[GLLB-SC] beta-PbO, sheet, 1L: hole mass (harmonic mean over directions) = 1.904 m_e
[SevenNet-0 (machine-learned potential)] orthorhombic CuInSnO₄ (space group Imma): energy of formation = -1.2 eV per atom